- Fe8Co7Ni (P4/mmm, #123), (001) biaxial strain, ε = -1%: PBE (remark: doubtful) density of states within about 0.4 eV of the Fermi energy 0.828 states/eV per atom, spin polarization near the Fermi level -64.85 %
- Sn2SrCaHf4O12 (I4/mmm, #139): PBEsol (remark: doubtful: it includes the strain energy of another functional's geometry) ΔE_f -3.12 eV per atom